First-principles data

## gas-phase reaction AsH2(OSiMe3) → AsH2 + OSiMe3
PBE0-D3(BJ) results
remark: not checked against measurements
bond dissociation enthalpy (BDE) at 298 K: 321.9 kJ/mol
entropy of reaction at 298 K and 1 bar: 162 J/(mol K)